First-principles data

Compound & Space group & System & Theory & Result \\
\hline
Al4SnSb2Te & I-42m & - & PBEsol & electron effective mass m* 0.37 mₑ \\
Au2AgZn & P4/mmm & P = 8 GPa & HSE06 & min. optical phonon freq. at Γ (imag. as negative) 72.85 cm-1 \\